HSE06 run on hexagonal Hf2CuC (P63/mmc, No. 194) finished: calculated electronic band gap = 0.00 eV
PBEsol+DMFT run on tetragonal Cs2SrMnI4Br2 (I4/mmm, No. 139) finished: calculated electronic band gap = 4.12 eV
HSE03 run on orthorhombic Co3Al2Ge2 (Immm, No. 71) finished: calculated electronic band gap = 0.00 eV
B3LYP run on tetragonal AgInGa4Te4Se4 (P-42m, No. 111) finished: calculated electronic band gap = 1.53 eV
r2SCAN run on CuNiO2 (C2/m), -0.5% biaxial strain in the (001) plane (remark: doubtful) finished: calculated electronic band gap = 0.32 eV [experiment: CuNiO2 (phase not stated): band gap = 2.4 eV (sol-gel film, grain size 115 nm)]
HSE06 run on BaCaO2 (Pmma) finished: calculated electronic band gap = 3.66 eV
HSE06 run on orthorhombic Fr2KTl3Cl6 (Amm2, No. 38) finished: calculated electronic band gap = 4.05 eV
rMS-RPBEl run on orthorhombic TiNb2B4 (Immm, No. 71) finished: calculated electronic band gap = 0.00 eV
MN12-SX run on tetragonal Li6S2Se (I4/mmm, No. 139), +1.5% (001) biaxial strain, out-of-plane dimension fixed finished: calculated electronic band gap = 3.97 eV
r2SCAN+D3(BJ) run on triclinic AlBr2I (P-1, No. 2), 2 GPa finished: calculated electronic band gap = 4.05 eV
HSE06 run on orthorhombic Rh2CuAl3 (Cmmm, No. 65) finished: calculated electronic band gap = 0.00 eV
HSE06 run on monoclinic Zr4CuPd3Al4 (P2/m, No. 10) finished: calculated electronic band gap = 0.00 eV